Computed values

Task: estimate the r2SCAN meta-GGA result for an O atom (bonded to 1 In, 1 Ga and 1 Zn; 3.84 Å from the defect) at an O vacancy holding two H (charge +2; as one H on metal and a hydroxyl; the missing O was bonded to 1 In, 1 Ga and 1 Zn; nearest metals In at 2.0 Å, Ga at 2.0 Å, Zn at 2.5 Å, Zn at 2.9 Å and Ga at 2.9 Å) in a-InGaZnO$_{4}$ (cooling rate 3 K/ps) (remark: such values missed their lab check; a learned potential made the glass).
Answer: C_Q (e²qQ/h) of ¹⁷O 4.01 MHz and EFG asymmetry parameter η 0.10